| Crystal | Case | Theory | Remark | Calculated band gap (counting any defect levels) [eV] |
|---|---|---|---|---|
| O-deficient, Al-doped monoclinic HfO2 (P21/c), 6.25% of cation sites holding Al and 1.56% of O sites empty for charge neutrality | on a (001) polar-phase template at -3% epitaxial strain, in its own energetically favored orientation, one Hf30Al2O63 quasirandom configuration | HSE06 on r2SCAN+rVV10 geometries | not checked against measurements | 5.46 |